Simulation summary

We ran DFT (PBEsol) on an isolated Ni adatom at the B-type step (triangular microfacet) on Ir(111) (remark: the same calculation in r2SCAN+rVV10 missed its lab check on barriers) and found that its hopping barrier on the upper terrace is 0.240 eV, its hopping barrier along the step's foot is 0.637 eV, its barrier for descending the step by a hop, from its upper edge is 0.434 eV, its Ehrlich-Schwoebel barrier by a hop (descent saddle less terrace saddle) is 0.172 eV, its barrier for descending the step by exchange, from its upper edge is 0.975 eV and its Ehrlich-Schwoebel barrier by exchange (descent saddle less terrace saddle) is 0.713 eV.

We ran HSE06 on r2SCAN geometries on an In atom (with a share of the trapped electrons; neighbours O at 2.09, 2.16, 2.33 and 2.50 Å; nearest metal In at 2.88 Å; 5.89 Å from the defect) at interstitial H (charge -1; as a hydroxyl; nearest metals In at 2.4 Å, In at 2.7 Å, In at 2.8 Å, Ga at 2.9 Å and In at 3.4 Å) in non-crystalline In–Ga–Zn oxide with [In]:[Ga]:[Zn] = 10:1:1 (remark: such values missed their lab check, which had only other elements; a learned potential made the glass; the structure isn't a minimum in HSE06; it may ionize in a larger cell; metals trap two of the electrons, and in HSE06 such forms are almost never as stable as charge +1; includes a lasting rearrangement of the glass; the sign means little, as η is near 1) and found that its quadrupole coupling C_Q of ¹¹⁵In is 341 MHz and its field-gradient asymmetry η is 0.94.

When a near-interface interstitial H atom in the Si3N4-on-GaN(1-100) stack (1.3 Å into the amorphous Si3N4 from interface 2, bonded to 1 N at charge +1, bonded to 1 Si at charge -1) is calculated with HISS (remark: one site in one model; the H stays a proton, with its electrons on the stack's own atoms; its depth differs with its charge; the same calculation in HSE06 missed its lab check), the effective correlation energy U (charge 0) is -2.88 eV.

We ran optB88-vdW//rev-vdW-DF2 on CHOH* on Rh(111) at an acac precoverage of 1.3 nm⁻² (1.57 nm² cell, acac: acetylacetonate) (remark: the same calculation in rev-vdW-DF2 missed its lab check on clean surfaces; the clean surface's cell may differ in width) and found that its change in adsorption energy from the clean surface (positive if weaker) is -0.25 eV.

We ran r2SCAN-D4/SMD//B3LYP-D4 on the breaking of the Zr-O bond in a cluster model of ZrO2, ZrF3-OZr(OH)3, on reaction with H3PO4 in the aqueous phase (3 further explicit waters, etchant at 1 mol/L, an alternative to the lowest path found, a path on which the metal first binds the new group) (remark: this method missed its lab check; the metal has fewer neighbors than in many solids, so may react far more easily than its film; the metal may hold too few waters; ωB97M-V's barriers on metals are below measured ones; forms with a further bridge, which can be much lower, were left out) and found that its Gibbs energy barrier at 25 °C (largest rise from the reactants or any minimum reached first) is 39.4 kJ/mol.

We ran RPBE on r2SCAN+rVV10 geometries on a shorted capacitor of polar (Pca21) Hf0.5Zr0.5O2 (111) between Ir(111) electrodes (6 cation planes thick, ordered alloy, fcc Ir strained to fit the film, abrupt single-domain model, polarization counted from cubic fluorite, with 1/2 O added and 1/2 H added for each outermost cation at its top interface, polarized away from the top interface) (remark: not checked against measurements) and found that its out-of-plane electric field in the film (negative if it opposes the polarization) is -1.5 MV/cm.

We ran TASK on r2SCAN geometries on Si-doped GaAlAs2 (P-4m2, 3.12% of Al sites substituted, 3.4×10²⁰ cm⁻³) (ordered alloy, periodic array of neutral dopants, at the undoped r2SCAN lattice, no spin-orbit coupling) (remark: not checked against measurements; the sampled k-points may miss some valleys) and found that its Fermi level above the conduction band edge is 0.361 eV.

When aluminum nitride (F-43m) (in shear on (111) along [11-2], other stresses relaxed) is calculated with DFT (r2SCAN), the strain normal to the plane (at 42% shear strain) is -3.0 %.

When inward diffusion of O at the Cu(111) surface (the most weakly bound atom of an adsorbed layer of 5.9 O atoms/nm² (3 per cell), with the others left on the surface, from its most stable site on the surface to that up to 2.15 Å deep) is calculated with rev-vdW-DF2 (remark: not checked against measurements; rough, as the saddle is mainly a motion of other atoms; the saddle leads to a state with another adatom moved), the zero-point correction to the barrier is -0.04 eV.

We ran r2SCAN+rVV10 on the reaction Si-O + HCl → Si-Cl + H-O of one molecule with one Si-O bond in HfSiO4 in the amorphous state (at one 1.62 Å bond picked as typical, with the attacked Si bonded to 4 O, and the leaving O to 2 Si at an angle of 138° to the bond) (remark: not checked against measurements; a learned potential made the glass; other bonds change too; the search is unsure in glasses with a metal) and found that its energy of the molecule beside the bond before it reacts (relative to the free gas and the empty glass) is 0.82 eV.

We ran harmonic transition-state theory on RPBE//rev-vdW-DF2 on the reaction WCl5* + H* → WCl4* + HCl* on Si-terminated tetragonal WSi2(112) precovered with 7.2 H per nm² (1.24 nm² cell) (remark: the layer rearranges into a higher form than its reference, and a lower one may exist; the barrier may be too low, as DFT didn't follow the whole path; DFT didn't follow the whole path; may be too fast, as any rise to the separated fragments isn't counted) and found that its log10 of the forward rate constant in s⁻¹ (200 °C, per site at unit coverages) is -1.7, its log10 of the forward rate constant in s⁻¹ (300 °C, per site at unit coverages) is 0.9 and its log10 of the forward rate constant in s⁻¹ (400 °C, per site at unit coverages) is 2.7.

When an O atom (bonded to 3 Ga at 1.84 to 2.02 Å) in indium gallium oxide (amorphous, 1 In per 5 Ga) (defect-free, quenched sample 7) is calculated with LAK on r2SCAN geometries (remark: such values missed their lab check; a learned potential made the glass), the quadrupole coupling C_Q of ¹⁷O is 4.39 MHz.

When a substitutional iron impurity at the silicon site in β-silicon carbide (3C polytype, charge 0, spin 2, about C3v symmetry, nucleus: C with 4 Si at 1.88 to 1.89 Å, 4.76 Å from the atom with the most spin, mean of 6 alike) is calculated with DD-PBE0 on HSE06 geometries (remark: may be spin-contaminated), the isotropic ¹³C hyperfine coupling a is 2.82 MHz, the axial ¹³C hyperfine coupling b (A∥ = a + 2b) is 0.56 MHz and the net spin on the atom (in its Voronoi cell) is 0.016 electrons.

We ran r2SCAN+rVV10 on the band of the bend of OH bonded to B (mixed with the Si-O stretch of O bonded to B and Si; B-O stretch of O bonded to B and Si; the higher in wavenumber of 2 such; one mode per cell) at the reacting site before the step B-O-H* + HfCl4 → B-O-HfCl3* + HCl (earlier: BCl3 binds at O-H and loses Cl as HCl, then H2O replaces the grafted group's Cl with OH, releasing HCl (twice)) on α-cristobalite SiO2(101) with 4.9 single silanols per nm² (1.6 nm² cell) (remark: such values missed their lab check in r2SCAN+rVV10) and found that its harmonic wavenumber is 1103 cm-1 and its harmonic wavenumber with D in place of H is 1060 cm-1.

We ran r2SCAN on HSE06 geometries on Au on Ga's site in wurtzite GaN (P63mc) (charge -1, spin 1/2, about C3v symmetry, nucleus: N with 3 Ga at 1.88 to 1.90 Å and 1 Au at 2.22 Å, 2.22 Å from the atom with the most spin, mean of 3 alike) and found that its quadrupole coupling eQVzz/h of ¹⁴N is 0.60 MHz and its net spin on the atom (in its Voronoi cell) is 0.062 electrons.

We ran r2SCAN+rVV10 on the reaction La(CF3COO)3* → La vacancy + La(CF3COO)3(g) at a top La atom (originally bonded to 8 Cl) on (10-10) LaCl3 surface (1.96 nm² cell) (remark: not checked against measurements) and found that its desorption energy of the etch product is 5.20 eV.

We ran rev-vdW-DF2//r2SCAN+rVV10 on the reaction O-InMe2* + OH → O-InMe(OH)* + Me (ligand's substitution by a radical; following O-H* + InMe3 → O-InMe2* + CH4; the grafted In is bonded to one O and one OH of the surface) on hydroxylated cubic bixbyite In2O3(111) with 3.4 bridging OH groups per nm² (1.78 nm² cell) (remark: not checked against measurements) and found that its reaction energy (from the separated reactants to the separated products, at the best site found) is -1.56 eV and its reaction energy (from the separated reactants to the adsorbed products, before desorption) is -1.55 eV.

When the surface reaction CCHCH2CHCCH2CH2CO(ads) + O(ads) → CCHCH2CHCCHCH2CO(ads) + OH(ads) on Pt(111) is calculated with RPBE//rev-vdW-DF2 (remark: not checked against measurements), the reaction energy (each species adsorbed separately) is 0.05 eV.

When a surface O atom (bonded to Ge, and to Zr of the adsorbate; level with the adsorbate-free surface's top heavy atom) beside the adsorbed product of the step O-H* + ZrCp(NMe2)3 → O-Zr(C5H5)(NMe2)2* + HNMe2 on OH/H-terminated Ge(100)-(2×1) (one of each per dimer, all OH on the same side of the dimer row) (coverage 0.78 per nm²) is calculated with r2SCAN+rVV10 (remark: the product may have lower forms), the bond length O-Ge is 1.76 Å and the bond length O-Zr (to the adsorbate) is 1.96 Å.

We ran HISS on Si at the Hf site near the interface of orthorhombic Hf0.5Zr0.5O2(100) on a-SiO2 (4.5 Å into the orthorhombic Hf0.5Zr0.5O2 from interface 1, at a site bonded to 7 O) (remark: one site in one model; the same calculation in HSE06 missed its lab check) and found that its transition level above valence band of orthorhombic Hf0.5Zr0.5O2 (0/-2) is 5.81 eV.

When an O atom (bonded to 2 In and 1 Ga; 2.32 Å from the defect) at interstitial H (charge -1; as H on metal; nearest metals Ga at 1.7 Å, Zn at 1.7 Å, Ga at 2.4 Å, In at 2.9 Å and In at 2.9 Å) in amorphous In-Ga-Zn oxide (In:Ga:Zn = 3:2:1) is calculated with DFT (r2SCAN) (remark: not checked against measurements; a learned potential made the glass; usually not the lowest form at this charge; without the cell's charged background, about 0.2 eV higher per unit of positive charge; with the core hole its sign may differ), the initial-state O 1s binding-energy shift (relative to its element's mean in the defect-free film) is -0.53 eV and the initial-state O 1s binding-energy shift (relative to the same atom without the defect) is -0.25 eV.

We ran DFT (r2SCAN) on a substitutional manganese impurity at the magnesium site in ordered Mg0.5Zn0.5O (Pmc21) (an ordered alloy) and found that its unpaired electrons (charge +3) is 2, its unpaired electrons (charge +2) is 3, its unpaired electrons (charge +1) is 4, its unpaired electrons (charge 0) is 5, its local moment on the Mn atom (charge +3, in its PAW sphere) is 1.80 μB and its local moment on the Mn atom (charge +2, in its PAW sphere) is 2.74 μB.

When the gas-phase dissociative electron attachment e⁻ + GeEtCl3 → GeEtCl2⁻ + Cl is calculated with CCSD(T)//ωB97X-D3(BJ) (remark: not checked against measurements), the thermochemical threshold energy at 0 K is 1.18 eV.

We ran CCSD(T)//ωB97X-D3(BJ) on electron-impact ionization of Ti(allyl)Cl3 in the gas phase with cleavage to allyl⁺ + neutral TiCl3, leaving 2 free electrons (remark: not checked against measurements; some of this molecule's thresholds have a large triples correction) and found that its thermochemical threshold energy at 0 K is 10.12 eV.